According to harmonic transition-state theory on r2SCAN+rVV10//rev-vdW-DF2, the reaction Ru(dmbd)(CO)2* → Ru(CO)2* + dmbd* on Al/Ru-terminated RuAl(110) (dmbd: 2,3-dimethylbutadiene) (remark: the same calculation in rev-vdW-DF2 missed its lab check on barriers; the saddle is mainly another motion than the bond's breaking; the slab's lower magnetic state isn't used) has a log10 of the forward rate constant in s⁻¹ (200 °C) of 0.4, a log10 of the forward rate constant in s⁻¹ (300 °C) of 2.4, a log10 of the forward rate constant in s⁻¹ (400 °C) of 3.8 and a log10 of the backward rate constant in s⁻¹ (300 °C, per site at unit coverages) of 1.9.
According to harmonic transition-state theory on rev-vdW-DF2, the reaction Zr(N(CH3)2)3(Cp)* → Zr(N(CH3)2)2(Cp)* + N(CH3)2* on Al-terminated D023-ZrAl3(110) (remark: this method missed its lab check on barriers) has a log10 of the forward rate constant in s⁻¹ (200 °C) of 9.8, a log10 of the forward rate constant in s⁻¹ (300 °C) of 10.1, a log10 of the forward rate constant in s⁻¹ (400 °C) of 10.3, a log10 of the backward rate constant in s⁻¹ (300 °C, per site at unit coverages) of -7.2 and a log10 of the reaction probability per collision from the gas (300 °C) of 0.0.
At the harmonic transition-state theory on rev-vdW-DF2 level, the reaction Pt(MeCp)(CH2)(CH3)2* → Pt(MeCp)(CH3)2* + CH2* on Si-terminated PtSi(011) (axes b < a < c) (remark: this method missed its lab check on barriers) shows a log10 of the forward rate constant in s⁻¹ (200 °C) of 6.9, a log10 of the forward rate constant in s⁻¹ (300 °C) of 8.0, a log10 of the forward rate constant in s⁻¹ (400 °C) of 8.8 and a log10 of the backward rate constant in s⁻¹ (300 °C, per site at unit coverages) of 5.8.
According to harmonic transition-state theory on rev-vdW-DF2, the splitting of surface-bound CH3OH into surface-bound CH2OH and H on the iridium (111) surface already carrying 1.9 cyclopentadienyl ligands per square nanometer (slab cell with a surface area of 1.61 nm²) (remark: this method missed its lab check on clean surfaces' barriers; the layer has a lower arrangement that the search missed) has a log10 of the forward rate constant in s⁻¹ (200 °C) of 4.9, a log10 of the forward rate constant in s⁻¹ (300 °C) of 6.1, a log10 of the forward rate constant in s⁻¹ (400 °C) of 6.9 and a log10 of the backward rate constant in s⁻¹ (300 °C, per site at unit coverages) of 5.2.
At the harmonic transition-state theory on rev-vdW-DF2 level, the reaction N2H4* → 2 NH2* on Ru(10-15) precovered with 1.2 dmbd per nm² (1.69 nm² cell, dmbd: 2,3-dimethylbutadiene) (remark: this method missed its lab check on clean surfaces' barriers) shows a log10 of the forward rate constant in s⁻¹ (200 °C) of 9.7, a log10 of the forward rate constant in s⁻¹ (300 °C) of 10.4, a log10 of the forward rate constant in s⁻¹ (400 °C) of 10.9 and a log10 of the backward rate constant in s⁻¹ (300 °C, per site at unit coverages) of -13.2.
At the harmonic transition-state theory on r2SCAN+rVV10//rev-vdW-DF2 level, Al(CH3)2Cl* + Ti(CH3)Cl3* → Al(CH3)2Cl2* + Ti(CH3)Cl2* on Al3Ti(110) (Al termination) (remark: the same calculation in rev-vdW-DF2 missed its lab check on barriers; an adsorbate has partly split; may include the slab's own magnetism; further bonds break past the saddle) shows a log10 of the forward rate constant in s⁻¹ (200 °C, per site at unit coverages) of 5.2, a log10 of the forward rate constant in s⁻¹ (300 °C, per site at unit coverages) of 6.4 and a log10 of the forward rate constant in s⁻¹ (400 °C, per site at unit coverages) of 7.3.
At the harmonic transition-state theory on optB88-vdW//rev-vdW-DF2 level, loss of one H atom from adsorbed CH4 to the surface, forming CH3* and H*, on Al-terminated Ni2Al3(10-11) (remark: the same calculation in rev-vdW-DF2 missed its lab check on barriers) shows a log10 of the forward rate constant in s⁻¹ (200 °C) of -0.4, a log10 of the forward rate constant in s⁻¹ (300 °C) of 1.3, a log10 of the forward rate constant in s⁻¹ (400 °C) of 2.6, a log10 of the backward rate constant in s⁻¹ (300 °C, per site at unit coverages) of -2.0 and a log10 of the reaction probability per collision from the gas (300 °C) of -9.6.
At the harmonic transition-state theory on r2SCAN+rVV10//rev-vdW-DF2 level, the reaction Ta(CH3)3Cl2* → Ta(CH2)(CH3)2Cl2* + H* on Si-terminated TaSi2(10-12) precovered with 7.9 Cl per nm² (1.53 nm² cell) (remark: the same calculation in rev-vdW-DF2 missed its lab check on clean surfaces' barriers; the surface itself rearranges; the layer rearranges into a lower form than its reference; counts from the reactant's rearranged layer; the top may be too high, as its layer is in a higher form than the reactant's; may include a further rebuilding of the surface; may be too fast, as any rise to the separated fragments isn't counted) shows a log10 of the forward rate constant in s⁻¹ (200 °C) of -12.8, a log10 of the forward rate constant in s⁻¹ (300 °C) of -8.6 and a log10 of the forward rate constant in s⁻¹ (400 °C) of -5.6.
According to harmonic transition-state theory on RPBE//rev-vdW-DF2, the dissociation of adsorbed SiHCl3 into adsorbed SiCl3 and H on F-covered, Si-terminated tetragonal MoSi2(112) (14.5 F nm⁻²) (slab cell with a surface area of 1.24 nm²) (remark: the surface itself rearranges; the layer has a lower arrangement that the search missed; the layer rearranges into a higher form than its reference, and a lower one may exist; may include a further rebuilding of the surface; may be too fast, as any rise to the separated fragments isn't counted; the reactant is unbound in this method, so this means little) has a log10 of the forward rate constant in s⁻¹ (200 °C) of -11.4, a log10 of the forward rate constant in s⁻¹ (300 °C) of -7.3 and a log10 of the forward rate constant in s⁻¹ (400 °C) of -4.4.
At the harmonic transition-state theory on r2SCAN+rVV10//rev-vdW-DF2 level, the elementary step CH3CH2CH2CH* → CH3CH2CH2C* + H* on the Al/Cu-terminated η2-CuAl(001) surface, with cell axes ordered b < c < a (remark: the same calculation in rev-vdW-DF2 missed its lab check on barriers) shows a log10 of the forward rate constant in s⁻¹ (200 °C) of -1.3, a log10 of the forward rate constant in s⁻¹ (300 °C) of 1.2, a log10 of the forward rate constant in s⁻¹ (400 °C) of 3.1 and a log10 of the backward rate constant in s⁻¹ (300 °C, per site at unit coverages) of 3.9.
According to harmonic transition-state theory on RPBE//rev-vdW-DF2, TaBr5(ads) → TaBr4(ads) + Br(ads) on Al3Ta(110) (Al termination, H precoverage 17.2 nm⁻²) (slab cell with a surface area of 1.4 nm²) (remark: the surface itself rearranges; the layer rearranges into a higher form than its reference, and a lower one may exist; it may split as it lands; the saddle has no imaginary mode on a rigid slab; the search may have missed a lower arrangement of the layer; may include a further rebuilding of the surface; the saddle is mainly another motion than the bond's breaking; may be too fast, as any rise to the separated fragments isn't counted; the reactant is unbound in this method, so this means little) has a log10 of the forward rate constant in s⁻¹ (200 °C) of 11.8, a log10 of the forward rate constant in s⁻¹ (300 °C) of 11.9 and a log10 of the forward rate constant in s⁻¹ (400 °C) of 12.0.
At the harmonic transition-state theory on optB88-vdW//rev-vdW-DF2 level, the reaction CHCHCCHCHCHC* → CHCCHCHCHC* + CH* on Ni/Si-terminated NiSi(010) (axes b < a < c) (remark: the same calculation in rev-vdW-DF2 missed its lab check on barriers; the surface itself rearranges; the barrier may be too low, as DFT didn't follow the whole path) shows a log10 of the forward rate constant in s⁻¹ (200 °C) of 0.3, a log10 of the forward rate constant in s⁻¹ (300 °C) of 2.6, a log10 of the forward rate constant in s⁻¹ (400 °C) of 4.2 and a log10 of the backward rate constant in s⁻¹ (300 °C, per site at unit coverages) of 5.0.
According to harmonic transition-state theory on RPBE//rev-vdW-DF2, SiF3N(CH3)2(ads) → SiF2N(CH3)2(ads) + F(ads) on HfSi(210) (Si termination, b < c < a setting) (remark: the barrier may be too low, as DFT didn't follow the whole path; DFT didn't follow the whole path; the reactant is unbound in this method, so this means little) has a log10 of the forward rate constant in s⁻¹ (200 °C) of 7.6, a log10 of the forward rate constant in s⁻¹ (300 °C) of 8.4 and a log10 of the forward rate constant in s⁻¹ (400 °C) of 8.9.
According to harmonic transition-state theory on optB88-vdW//rev-vdW-DF2, the reaction Si2H6* → 2 SiH3* on Si-terminated NiSi2(111) precovered with 15.6 Ni per nm² (1.15 nm² cell) (remark: the same calculation in rev-vdW-DF2 missed its lab check on clean surfaces' barriers; the surface itself rearranges; an adsorbate has partly split) has a log10 of the forward rate constant in s⁻¹ (200 °C) of 9.2, a log10 of the forward rate constant in s⁻¹ (300 °C) of 10.0 and a log10 of the forward rate constant in s⁻¹ (400 °C) of 10.5.
At the harmonic transition-state theory on r2SCAN+rVV10//rev-vdW-DF2 level, the ligand-release step Mo((CH3)3CN)2(N(CH3)2)2_ads → Mo((CH3)3CN)(N(CH3)2)2_ads + (CH3)3CN_ads on Zn-precovered Mo(110) (14.3 Zn per nm²) (slab cell with a surface area of 1.75 nm²) (remark: the same calculation in rev-vdW-DF2 missed its lab check on clean surfaces' barriers; may be too fast, as any rise to the separated fragments isn't counted) shows a log10 of the forward rate constant in s⁻¹ (200 °C) of -6.8, a log10 of the forward rate constant in s⁻¹ (300 °C) of -3.6, a log10 of the forward rate constant in s⁻¹ (400 °C) of -1.4 and a log10 of the reaction probability per collision from the gas (300 °C) of -11.4.
At the harmonic transition-state theory on optB88-vdW//rev-vdW-DF2 level, loss of the CF3C(O)CC(CF3)O ligand from Rh(CF3C(O)CC(CF3)O)* to the Rh(100) surface, leaving Rh* (remark: the same calculation in rev-vdW-DF2 missed its lab check on barriers; a bond is so stretched that an adsorbate may be little more than its pieces; a ligand is bound by another atom than usual) shows a log10 of the forward rate constant in s⁻¹ (200 °C) of 5.4, a log10 of the forward rate constant in s⁻¹ (300 °C) of 6.7 and a log10 of the forward rate constant in s⁻¹ (400 °C) of 7.6.
According to harmonic transition-state theory on RPBE//rev-vdW-DF2, the elementary step HfBr2* + H* → HfBr* + HBr* on Hf/N-terminated HfN(100) (remark: a lower path, on which other bonds change too, may exist; freeing the products takes more than this barrier; a reactant or product has no intact minimum) has a log10 of the forward rate constant in s⁻¹ (200 °C, per site at unit coverages) of -21.8, a log10 of the forward rate constant in s⁻¹ (300 °C, per site at unit coverages) of -15.7 and a log10 of the forward rate constant in s⁻¹ (400 °C, per site at unit coverages) of -11.3.
According to harmonic transition-state theory on RPBE//rev-vdW-DF2, the dissociation of adsorbed SiH3Cl into adsorbed SiH2Cl and H on the Si-terminated C54-TiSi2(111) surface precovered with 3.7 N(CH3)2/nm² (slab cell with a surface area of 1.36 nm²) (remark: an adsorbed state may be short-lived; it may split as it lands; no saddle, as the path falls straight to the products; the reactant is unbound in this method, so this means little) has a log10 of the forward rate constant in s⁻¹ (200 °C) of 2.4, a log10 of the forward rate constant in s⁻¹ (300 °C) of 3.8 and a log10 of the forward rate constant in s⁻¹ (400 °C) of 4.8.
According to harmonic transition-state theory on optB88-vdW//rev-vdW-DF2, dissociation of Al(Me-amd)(CH3)2* into Al(CH3)2* and Me-amd* on Co(0001) (Me-amd: N,N'-dimethylacetamidinate) (remark: the same calculation in rev-vdW-DF2 missed its lab check on barriers) has a log10 of the forward rate constant in s⁻¹ (200 °C) of 10.0, a log10 of the forward rate constant in s⁻¹ (300 °C) of 10.6, a log10 of the forward rate constant in s⁻¹ (400 °C) of 11.0, a log10 of the backward rate constant in s⁻¹ (300 °C, per site at unit coverages) of 12.5 and a log10 of the reaction probability per collision from the gas (300 °C) of 0.0.
At the harmonic transition-state theory on rev-vdW-DF2 level, the reaction CN* → C* + N* on Al/Cu-terminated θ-CuAl2(101) (remark: this method missed its lab check on barriers; the saddle has no imaginary mode on a rigid slab; the surface itself rearranges) shows a log10 of the forward rate constant in s⁻¹ (200 °C) of -2.7, a log10 of the forward rate constant in s⁻¹ (300 °C) of -0.1 and a log10 of the forward rate constant in s⁻¹ (400 °C) of 1.8.
According to harmonic transition-state theory on rev-vdW-DF2, loss of one Cl atom from adsorbed MoCl2 to the surface, forming MoCl* and Cl*, on Si-terminated Mo5Si3(110) (remark: this method missed its lab check on barriers; the barrier may be too low, as DFT didn't follow the whole path) has a log10 of the forward rate constant in s⁻¹ (200 °C) of 0.5, a log10 of the forward rate constant in s⁻¹ (300 °C) of 2.8, a log10 of the forward rate constant in s⁻¹ (400 °C) of 4.4 and a log10 of the backward rate constant in s⁻¹ (300 °C, per site at unit coverages) of 4.2.
According to harmonic transition-state theory on r2SCAN+rVV10//rev-vdW-DF2, SiH3Cl* → SiH3* + Cl* on Co/Si-terminated CoSi(100) with 3.4 preadsorbed CH2CHCH2 per nm² (slab cell with a surface area of 1.17 nm²) (remark: the same calculation in rev-vdW-DF2 missed its lab check on clean surfaces' barriers; the layer rearranges into a higher form than its reference, and a lower one may exist; it may split as it lands; the slab's lower magnetic state isn't used) has a log10 of the forward rate constant in s⁻¹ (200 °C) of 4.3, a log10 of the forward rate constant in s⁻¹ (300 °C) of 5.7 and a log10 of the forward rate constant in s⁻¹ (400 °C) of 6.7.
At the harmonic transition-state theory on RPBE//rev-vdW-DF2 level, loss of one H atom from adsorbed CH3CH(CH2)NH2 to the surface, forming CH2CH(CH2)NH2* and H*, on Al-terminated NiAl(100) shows a log10 of the forward rate constant in s⁻¹ (200 °C) of -3.6, a log10 of the forward rate constant in s⁻¹ (300 °C) of -0.8, a log10 of the forward rate constant in s⁻¹ (400 °C) of 1.1 and a log10 of the backward rate constant in s⁻¹ (300 °C, per site at unit coverages) of -2.5.
According to harmonic transition-state theory on optB88-vdW//rev-vdW-DF2, SiCH3* dissociation into CH3* and Si* on the Si/Ti-terminated Ti5Si3(0001) surface (remark: the same calculation in rev-vdW-DF2 missed its lab check on barriers; the program warned about an electronic state; the barrier may be too low, as DFT didn't follow the whole path) has a log10 of the forward rate constant in s⁻¹ (200 °C) of 2.8, a log10 of the forward rate constant in s⁻¹ (300 °C) of 4.7, a log10 of the forward rate constant in s⁻¹ (400 °C) of 6.0 and a log10 of the backward rate constant in s⁻¹ (300 °C, per site at unit coverages) of 0.2.
According to harmonic transition-state theory on rev-vdW-DF2, the dissociation of adsorbed SiH4 into adsorbed SiH3 and H on W-covered, Si-terminated tetragonal WSi2(112) (18.5 W nm⁻²) (slab cell with a surface area of 1.24 nm²) (remark: this method missed its lab check on clean surfaces' barriers; an adsorbed state may be short-lived; it may split as it lands; the surface itself rearranges; the layer rearranges into a higher form than its reference, and a lower one may exist; the layer is metastable; only an estimate, as no saddle converged) has a log10 of the forward rate constant in s⁻¹ (200 °C) of 9.1, a log10 of the forward rate constant in s⁻¹ (300 °C) of 9.7 and a log10 of the forward rate constant in s⁻¹ (400 °C) of 10.2.